Simulation summary

## tetragonal Ta3Nb4N7 (tantalum niobium nitride) (I4/mmm, tetragonal), boron dopant on a nitrogen site (site 4 of 4), 14.3% B-doped
PBEsol results
density of states N(E) averaged over approximately EF ± 0.4 eV: 0.389 states/eV per atom

## Y3Sc7, (100) film, about 8 Å thick ({110} on the underlying cubic axes), with Zr for the outermost Sc
r²SCAN results
density of states N(E) averaged over approximately EF ± 0.2 eV: 1.605 states/eV per atom

## HfZrGa2 (I-4m2)
r²SCAN results
cell parameter a: 3.851 Å
c-axis length: 20.30 Å
ρ: 9.027 g/cm³
⟨dNN⟩: 2.653 Å
minimum nearest-neighbour distance: 2.520 Å

## CeH2P2O6, lanthanum dopant on a cerium site in a sheet, 1 of 4 replaced
PBEsol results
energy of substitution: 1.90 eV